{"formula": "cubic Xe(100) with a cubic NaBr(100) overlayer", "xc": "r²SCAN+rVV10", "ideal work of separation [J/m²]": 0.143, "d_min (film–substrate) [angstrom]": 3.57, "interface dipole Δ [eV]": 0.302}
{"formula": "P3121 IrGe4(10-11) on Fm-3m ThN(111)", "xc": "r²SCAN+rVV10", "ideal work of separation [J/m²]": 3.25, "d_min (film–substrate) [angstrom]": 2.88, "work function difference (IrGe4 minus ThN) [eV]": 0.877}
{"formula": "rhombohedral KErTe2(11-20) with a tetragonal In(110) overlayer, lattice match 4", "xc": "r²SCAN+rVV10", "d_min (film–substrate) [angstrom]": 2.95, "interface dipole Δ [eV]": 0.389}
{"formula": "Ge/ZnS0.1875Se0.8125 on Ge(110)", "xc": "HSE06 + spin-orbit coupling", "remark": "this method failed a lab check: barrier for electrons", "conduction band offset Ec(ZnS0.1875Se0.8125) − Ec(Ge) [eV]": 0.0259}
{"formula": "Pnma Ni2Ge(001) on R-3m MgAl2Se4(0001)", "xc": "r²SCAN+rVV10", "remark": "this method failed a lab check: work of separation", "ideal work of separation [J/m²]": 0.712}
{"formula": "TiO2-terminated BaTiO3(001) (cubic perovskite structure) with a Fe(110) overlayer", "xc": "r²SCAN+rVV10 with HSE06 band edges", "n-type SBH [eV]": 0.118}
{"formula": "BiOCl(001) (matlockite structure) with a Bi(0001) overlayer", "xc": "r²SCAN+rVV10 with HSE06 band edges", "n-type SBH [eV]": -0.00976}
{"formula": "P-3m1 HfS2(0001) on R-3m Sr2NBr(10-14)", "xc": "r²SCAN+rVV10 with HSE06 band edges", "valence band offset Ev(HfS2) − Ev(Sr2NBr) [eV]": -1.01, "conduction band offset Ec(HfS2) − Ec(Sr2NBr) [eV]": -2.04}
{"formula": "cubic CdSe(110) with a tetragonal CuGaTe2(110) overlayer", "xc": "r²SCAN+rVV10", "ideal work of separation [J/m²]": 0.932, "d_min (film–substrate) [angstrom]": 2.40, "interface dipole Δ [eV]": -0.108}
{"formula": "NbN(110) (rock salt structure) with a Ni(001) overlayer", "xc": "r²SCAN+rVV10", "wetting angle [deg]": 76.5, "interfacial separation [angstrom]": 1.96}
{"formula": "cubic Mg2GeO4(110) with a tetragonal AlInP2(112) [zincblende (110)] overlayer", "xc": "r²SCAN+rVV10", "ideal work of separation [J/m²]": 2.09, "d_min (film–substrate) [angstrom]": 1.75, "interface dipole Δ [eV]": -0.311}
{"formula": "P4/mmm TiAl(101) on Pna21 ZnGeN2(010)", "xc": "r²SCAN+rVV10", "remark": "this method failed a lab check: work of separation", "ideal work of separation [J/m²]": 3.06}
{"formula": "hexagonal Be(10-10)/tetragonal CaMoO4(112) interface", "xc": "r²SCAN+rVV10 with HSE06 band edges", "remark": "this method failed a lab check: a barrier's change between two metals on one substrate", "n-type SBH [eV]": 0.360, "p-type SBH [eV]": 4.46}
{"formula": "hexagonal BN(0001)/monoclinic LuTaO4(010)", "xc": "r²SCAN+rVV10 with HSE06 band edges", "valence band offset Ev(BN) − Ev(LuTaO4) [eV]": 2.21, "conduction band offset Ec(BN) − Ec(LuTaO4) [eV]": 2.02}
{"formula": "hexagonal MoP(0001)/rhombohedral LaAlO3(10-11) interface, lattice match 4", "xc": "r²SCAN+rVV10 with HSE06 band edges", "remark": "this method failed a lab check: a barrier's change between two metals on one substrate", "n-type SBH [eV]": 1.38, "p-type SBH [eV]": 3.86}
{"formula": "trigonal SrMg2Sb2(10-11) with a cubic Cu(111) overlayer", "xc": "r²SCAN+rVV10", "remark": "this method failed a lab check: work of separation", "ideal work of separation [J/m²]": 1.29}
{"formula": "Fm-3m Ag(100) on Fm-3m K2SiF6(111), fit 2", "xc": "r²SCAN+rVV10", "remark": "this method failed a lab check: work of separation", "ideal work of separation [J/m²]": 0.294}
{"formula": "cubic GaAs(100) with an orthorhombic PdP2O6(010) overlayer", "xc": "r²SCAN+rVV10", "d_min (film–substrate) [angstrom]": 1.93}
{"formula": "cubic Mo3Si(111) with a tetragonal Ti2N(110) overlayer", "xc": "r²SCAN+rVV10", "ideal work of separation [J/m²]": 4.94, "d_min (film–substrate) [angstrom]": 2.42, "work function difference (Ti2N minus Mo3Si) [eV]": -0.583}
{"formula": "monoclinic Ni3Sn4(100) with a hexagonal BaAg5(0001) overlayer", "xc": "r²SCAN+rVV10", "d_min (film–substrate) [angstrom]": 2.47}
{"formula": "Fm-3m Pt(111) on P-3m1 Ba5Ta4O15(0001), fit 2", "xc": "r²SCAN+rVV10", "d_min (film–substrate) [angstrom]": 3.03, "interface dipole Δ [eV]": 1.68}
{"formula": "tetragonal ZrO2(100)/cubic CdS(110)", "xc": "r²SCAN+rVV10 with HSE06 band edges", "valence band offset Ev(ZrO2) − Ev(CdS) [eV]": -1.69, "conduction band offset Ec(ZrO2) − Ec(CdS) [eV]": 1.89}
{"formula": "CoSi on an InGaAs2(001) substrate", "xc": "r2SCAN", "interface energy per unit area [J/m²]": 1.97}
{"formula": "cubic Na2Se(111)/trigonal SrMg2Bi2(0001)", "xc": "r²SCAN+rVV10 with HSE06 band edges", "valence band offset Ev(Na2Se) − Ev(SrMg2Bi2) [eV]": -2.63, "conduction band offset Ec(Na2Se) − Ec(SrMg2Bi2) [eV]": -0.248}